{"compound": "splitting of surface-bound SiF4 into adsorbed SiF3 and one fluorine adatom on the silicon-terminated (10-12) face of NbSi2 precovered with 5.2 chlorine atoms per square nanometer", "system": "slab area 1.53 × 10⁻¹⁴ cm² per cell", "method": "RPBE//rev-vdW-DF2", "remark": "the reactant is unbound in this method, so this means little", "ETS − EIS, with the adsorbed reactant as initial state [eV]": 1.47}
{"compound": "amorphous ternary oxide containing gallium and zinc in a mole ratio of 5 to 1", "system": "Ga atom (bonded to 4 O; to 5 O without the defect; 2.41 Å from the defect) at an O vacancy (charge +2; the missing O was bonded to 3 Ga; nearest metals Ga at 2.2 Å, Ga at 2.4 Å, Ga at 2.5 Å, Ga at 2.5 Å and Ga at 2.8 Å)", "method": "LAK on r2SCAN geometries", "remark": "such values missed their lab check; a learned potential made the glass; includes a lasting rearrangement of the glass", "⁷¹Ga quadrupolar coupling constant C_Q [MHz]": 12.1}
{"compound": "Sn_Ga-F complex near the a-Al2O3/a-InGaZnO4 interface", "system": "0.6 angstroms inside the InGaZnO4 (amorphous) from interface 1", "method": "HISS", "remark": "one site in one model; one charge is only metastable; the glass itself may hold the carrier; the passivant doesn't stay bonded at the defect; includes a wider rearrangement of the stack; its depth differs with its charge; the same calculation in HSE06 missed its lab check", "thermodynamic transition level ε(+1/0) relative to the valence band maximum of amorphous InGaZnO4 [eV]": -0.40}
{"compound": "amorphous ternary oxide containing gallium and zinc in a mole ratio of 2 to 1", "system": "Zn atom (bonded to 5 O; to 6 O without the defect; 3.01 Å from the defect) at an O vacancy holding two H (charge 0; as two H on metals; the missing O was bonded to 2 Ga and 2 Zn; nearest metals Ga at 2.2 Å, Ga at 2.4 Å, Zn at 2.5 Å, Zn at 2.6 Å and Ga at 3.6 Å)", "method": "HSE06 on r2SCAN geometries", "remark": "such values missed their lab check; a learned potential made the glass", "nuclear quadrupole coupling constant C_Q of ⁶⁷Zn [MHz]": 21.2}
{"compound": "the reaction Cu(hfac)(cod)* → Cu(cyclo[CCH2CH2CHCHCH2CH2CH])(hfac)* + H* on Al-terminated θ-CuAl2(001) precovered with 1.6 CH3CH(CH2)CH3 per nm²", "system": "1.83 nm² cell, cod: 1,5-cyclooctadiene, hfac: hexafluoroacetylacetonate", "method": "harmonic transition-state theory on optB88-vdW//rev-vdW-DF2", "remark": "the same calculation in rev-vdW-DF2 missed its lab check on clean surfaces' barriers; the layer has a lower arrangement that the search missed; the barrier may be too high, as the path starts above the reactants' lowest state; the barrier may be too low, as DFT didn't follow the whole path; may be too fast, as any rise to the separated fragments isn't counted", "log₁₀ of the reaction probability per gas-surface collision at 300 °C, without blocking by the layer": 0.0}
{"compound": "reaction CH4* → CH3* + H* on Si-terminated NiSi2(111) precovered with 5.2 CH3 per nm²", "system": "slab area 1.15 × 10⁻¹⁴ cm² per cell", "method": "rev-vdW-DF2", "length of the breaking C-H bond in the transition state [Å]": 1.44, "magnitude of the TS imaginary frequency with the slab atoms held fixed [cm-1]": 1319, "q_Bader(ads) at the TS [e]": -0.32, "ΔE_ZPE‡ for the forward reaction [eV]": -0.11}
{"compound": "beryllium-doped tetragonal Hf0.5Zr0.5O2 (space group P42/nmc) with Be on 3.12% of its cation sites and compensating vacancies on 1.56% of its O sites", "system": "polar-phase (001) in-plane lattice, ε∥ = -2%, this phase in its lowest-energy epitaxial orientation, single quasirandom Zr16Hf15BeO63 supercell", "method": "r2SCAN+rVV10", "remark": "this method missed its lab check", "film energy relative to the polar orthorhombic phase (Pca2_1) film [meV per formula unit]": 13.3}
{"compound": "a single Cu adatom on monolayer WSe2 under 3% of biaxial tension", "method": "transition-state theory on PBEsol with r2SCAN+rVV10's prefactor", "remark": "the same calculation in r2SCAN+rVV10 missed its lab check on barriers", "adatom hop rate per path along the easy diffusion direction at 25 °C [s⁻¹]": 2.9e+07, "adatom hop rate per path along the easy diffusion direction at 100 °C [s⁻¹]": 3.3e+08, "adatom hop rate per path along the easy diffusion direction at 250 °C [s⁻¹]": 5.2e+09, "adatom hop rate per path along the easy diffusion direction at 400 °C [s⁻¹]": 2.4e+10}
{"compound": "clean W(110)", "system": "Cl atom (in Cl2Ti; bonded to Ti, and to W of the surface; one of 2 alike) of the adsorbed product of the step TiCl3* → TiCl2* + Cl* (earlier: TiCl4 dissociates at its bond to Cl), adsorbate coverage of 0.88 per nm²", "method": "RPBE ΔSCF on r2SCAN+rVV10 geometries", "remark": "its lab check passed, but had no case like this; the product may have lower forms", "Cl 2p3/2 BE (vs. EF, one-point calibration to experiment) [eV]": 198.94}
{"compound": "zinc-blende GaSb", "space_group": "F-43m", "system": "Ca_Ga, μi = μi(pure element) for every species", "method": "r2SCAN+rVV10 with HSE06 band edges", "remark": "an unsure finite-size correction; not checked against measurements", "formation energy for EF in the middle of the band gap [eV]": 0.15, "thermodynamically stable charge state at EF = E_VBM + Eg/2 [e]": -1}
{"compound": "reaction Ni(EtCp)2* → Ni(cyclo[C(CHCH3)CHCHCHCH])(EtCp)* + H* on Ni/Si-terminated NiSi(111) precovered with 1.3 (EtCp) per nm²", "system": "slab area 1.54 × 10⁻¹⁴ cm² per cell", "method": "harmonic transition-state theory on RPBE//rev-vdW-DF2", "remark": "any barrier to entering the layer is left out", "log₁₀ of the reaction probability per gas-surface collision at 300 °C, without blocking by the layer": -10.9}
{"compound": "diamond cubic Si", "system": "B_Si-Mn_i associate, total magnetic moment 5 μB for q = +1 and 4 μB for q = 0", "method": "r²SCAN", "remark": "such energies were too low in their lab check", "vertical emission energy for radiative electron capture at charge state +1 [eV]": 0.34, "vertical photoionization energy for electron emission from charge state 0 [eV]": 0.47, "Eem for hole capture at q = 0 (vertical, if radiative) [eV]": 0.30, "vertical photoionization energy for hole emission from charge state +1 [eV]": 0.43}